r2SCAN+U+rVV10 predicts that Cu2FeO4 (Imma) has a largest site-resolved magnetic moment of 3.98 μ_B, a Js of 0.00 T and a FM stabilisation energy against the most favourable competing order of -36 meV per magnetic atom.